First-principles data

rhombohedral ordered Hg0.25Cd0.75S0.5Se0.5 (space group R3m)
functional: AM05
remark: doubtful: it includes the strain energy of another functional's geometry
formation energy: -0.33 eV per atom

orthorhombic O4PbSi (space group C2221)
functional: DFT-r2SCAN
formation energy: -1.82 eV per atom

orthorhombic CGe5PbSi (space group Pmm2)
functional: PET-OMAD-S (machine-learned potential)
formation energy: 0.36 eV per atom

tetragonal Al2TiW5 (space group P-4m2)
functional: r²SCAN+SOC
formation energy: -0.13 eV per atom

Na2ZnSnTe4 (space group I-4)
functional: GAM
formation energy: -0.46 eV per atom

Ba2AgCuAs2 (space group P-6m2)
functional: SevenNet-0 (machine-learned potential)
formation energy: -0.79 eV per atom

orthorhombic CN5V6 (space group Amm2)
functional: DFT-PBEsol
formation energy: -1.02 eV per atom

trigonal AgF6HfRb (space group P312)
functional: DFT (LDA)
formation energy: -3.25 eV per atom

hexagonal MgS2Sn (space group P63mc)
functional: r²SCAN+rVV10
formation energy: -1.00 eV per atom

Ca4Bi2O (space group I4/mmm)
functional: DFT-PBEsol
formation energy: -1.58 eV per atom

triclinic H2InS2Tl (space group P-1)
functional: rVV10
formation energy: -0.27 eV per atom

tetragonal AlCuNi4P (space group P4/mmm)
functional: DFT-r2SCAN
formation energy: -0.47 eV per atom

cubic CuHfMoZr (space group F-43m)
functional: DFT (LDA)
formation energy: -0.11 eV per atom

tetragonal Br2Cl4Cs2Si (space group I4/mmm)
functional: DFT-r2SCAN
formation energy: -1.70 eV per atom

cubic AuBa2O6Y (space group Fm-3m)
functional: RPA@r²SCAN
formation energy: -2.30 eV per atom

cubic AgAlCuIr (space group F-43m)
functional: DFT-r2SCAN
formation energy: -0.22 eV per atom

triclinic ordered HfSe2I0.5Br1.5 (space group P1)
functional: r²SCAN+D3(BJ)
formation energy: -1.29 eV per atom

tetragonal BrISr (space group P4/nmm)
functional: SCAN+rVV10
formation energy: -2.37 eV per atom

CsRbAu2F8 (space group Imm2)
functional: DFT-r2SCAN
formation energy: -1.96 eV per atom

hexagonal AlBiCu (space group P63mc)
functional: vdW-DF3-opt2
formation energy: 0.13 eV per atom

cubic Cu4HfRu (space group F-43m)
functional: DFT-r2SCAN
formation energy: -0.13 eV per atom

orthorhombic ordered Mg0.25Zn0.25Hg0.5Se0.25Te0.75 (space group Pmm2)
functional: rev-vdW-DF2
formation energy: -0.37 eV per atom

monoclinic ordered Mg0.6Zn0.4O (space group C2/m)
functional: r²SCAN+D3(BJ)-ATM
formation energy: -2.44 eV per atom

tetragonal MoNb5Sn2 (space group P-4m2)
functional: PET-OMAD-S (machine-learned potential)
formation energy: -0.19 eV per atom

orthorhombic Al6Hf2Ru3Ti (space group Imm2)
functional: DFT (LDA)
formation energy: -0.53 eV per atom

Zr2HfNbSe8 (space group C2/m)
functional: DFT-r2SCAN
remark: doubtful: it includes the strain energy of another functional's geometry
formation energy: -1.39 eV per atom

monoclinic KO2Sb (space group C2/c)
functional: DFT-PBEsol
formation energy: -1.55 eV per atom

Cd2MgSeTe2 (space group Imm2)
functional: DFT-r2SCAN
formation energy: -0.81 eV per atom

trigonal Ge3S5Se (space group P3m1)
functional: r²SCAN+D3(BJ)
formation energy: -0.32 eV per atom

orthorhombic CHf2N3Nb2 (space group Cmmm)
functional: r²SCAN+SOC
formation energy: -1.38 eV per atom

trigonal FI5P3Rh3 (space group P31m)
functional: HSE06+D3(BJ)
formation energy: -0.75 eV per atom

CaHN (space group Pnma)
functional: DFT-PBEsol
formation energy: -0.88 eV per atom